Computed values

At the AM05 level, an In substitutional on Mn (12-fold site) in antiperovskite tetramanganese nitride (1 in 32) (remark: doubtful: it includes the strain energy of another functional's geometry) shows a ΔE_sub of -1.6 eV. At the rev-vdW-DF2 level, tetragonal Ir2Sc3Mg(110) (No. 123) (8.8 Å film) shows a calculated band-gap energy of 0.0 eV. At the HSE12s level, neutral Ga on the Co site in tetragonal GaCoFe (No. 107) (27-atom cell) shows a density of electronic states g(E) within roughly 0.4 eV on either side of the Fermi level of 0.214 states/eV per atom, a DOS spin polarization near E_F of -19.64 %, a net spin magnetisation per cell of 41.59 Bohr magnetons and a maximum atom-resolved spin moment of 3.248 Bohr magnetons. At the LDA level, SrFeRhAs2 (I-4m2) shows a density of electronic states g(E) within roughly 0.4 eV on either side of the Fermi level of 0.540 states/eV per atom. According to SCAN+rVV10, orthorhombic AgPtLa2Mg4(110) (No. 38) (7.8 Å film) has a density of electronic states g(E) within roughly 0.2 eV on either side of the Fermi level of 0.716 states/eV per atom. At the HSE06 level, cubic RhTiAs(110) (No. 216) (4.1 Å film) shows an IP of 4.4 eV. According to WC, tetragonal PdTaTiHf (No. 99) has a density of electronic states g(E) within roughly 0.2 eV on either side of the Fermi level of 0.893 states/eV per atom and a Fermi velocity averaged over the Fermi surface of 3.824 10⁵ m/s. According to WC, cubic Fe3As(111) (No. 221) (8.3 Å film) (remark: doubtful: it includes the strain energy of another functional's geometry) has a γ_surf of 1.4 J/m^2.